| Crystal | Case | Functional | Remark | Result |
|---|---|---|---|---|
| amorphous SiO$_{2}$ surface with 4.1 OH nm⁻² | etch step (*O)2SiF2 + H2O(g) → (*O)SiF2(OH) + *OH (H2O breaking the Si-O back bond; once the site has reacted with 1 HF), at a site where one Si atom starts bonded to F at 1.57, F at 1.57, O at 1.61, O at 1.61 Å, 1.45 nm² cell | transition-state theory on ωB97M-V//r2SCAN+rVV10 with a CCSD(T) cluster correction | r2SCAN+rVV10 missed its lab check on barriers; a higher saddle may lie on the way; one patch of a glass that a learned potential made; one site of one small amorphous model; the surface is metastable, as it has a lower form | log10 of the rate in s⁻¹ at which a free site reacts over the barrier with the gas at 1 Torr, 250 °C -7.9; log10 of the rate in s⁻¹ at which a free site reacts over the barrier with the gas at 1 Torr, 600 °C -3.9; log10 of the unimolecular rate constant in s⁻¹ at 25 °C, adsorbed state to transition state -15.4; log10 of the unimolecular rate constant in s⁻¹ at 250 °C, adsorbed state to transition state -3.5; log10 of the unimolecular rate constant in s⁻¹ at 600 °C, adsorbed state to transition state 2.9 |
| hydrogen-covered silicon (001)-2×1 surface containing rebonded SB steps | reaction PH3(g) + H* → PH2* + H2(g) (exchange with a surface group; the two bonds swap partners) at a surface Si atom that is rebonded to a step, 4.73 nm² cell | transition-state theory on rev-vdW-DF2//r2SCAN+rVV10 | not checked against measurements | decadic logarithm of the rate per available site in 1/s, from the gas phase over the barrier, at 1 Torr and 400 °C -10.6; decadic logarithm of the rate per available site in 1/s, from the gas phase over the barrier, at 1 Torr and 600 °C -7.4; decadic logarithm of the rate per available site in 1/s, from the gas phase over the barrier, at 1 Torr and 800 °C -5.4; decadic logarithm of the rate per available site in 1/s, from the gas phase over the barrier, at 1 Torr and 1000 °C -3.9; log10 of the rate coefficient in s⁻¹ for crossing the barrier out of the adsorbed state at 400 °C -2.7 |